{"formula": "4H-SiC", "case": "erbium incorporated on the carbon sublattice, 4H polytype, quasi-cubic (k) C site, charge +2, 1 unpaired electron, Er relaxed off the site, no free-carrier scattering, 1e20 defects/cm³", "xc": "r²SCAN + T-matrix and Boltzmann transport", "remark": "this method missed its lab check on dopants that give free carriers; the defect's scattering is probably a little low; leaves out scattering by the defect's spin or reorientation", "mean phonon-defect scattering rate from the force-constant change alone (2 THz) [ns⁻¹]": 0.57, "mean phonon-defect scattering rate from the force-constant change alone (3 THz) [ns⁻¹]": 3.5, "mean phonon-defect scattering rate from the force-constant change alone (4 THz) [ns⁻¹]": 17, "mean phonon-defect scattering rate from the force-constant change alone (6 THz) [ns⁻¹]": 220, "mean phonon-defect scattering rate from the force-constant change alone (8 THz) [ns⁻¹]": 220, "mean phonon-defect scattering rate from the force-constant change alone (12 THz) [ns⁻¹]": 240}
{"formula": "GaN in the flat-layer P6_3/mmc-type hexagonal structure (planarity imposed), 8.33% of cation sites occupied by Lu", "case": "in-plane cell vectors of the wurtzite phase's (0001) plane scaled by +1% biaxial strain, one special quasi-random Ga₄₄Lu₄N₄₈ cell", "xc": "DFT-LDA", "remark": "not checked against measurements", "lattice constant a [Å]": 3.227, "lattice constant c [Å]": 4.907}